First-principles data

We ran r²SCAN+D3(BJ)-ATM on a (11-20)-oriented surface of ordered Mg$_{0.25}$Cd$_{0.25}$Zn$_{0.5}$Te in R3m, rhombohedral (4.4 Å thick film) and found that its ionization potential is 5.79 eV.
We ran r2SCAN on a (0 0 1)-oriented surface of B-Ta$_{2}$O$_{5}$ (13.4 Å thick film) and found that its ionization potential is 8.75 eV.